We ran r²SCAN on the (010) surface of Ca2CuO3 [Immm] (3.8 Å film) (remark: doubtful: it includes the strain energy of another functional's geometry) and found that its γ$_{surf}$ is 1.29 J/m^2.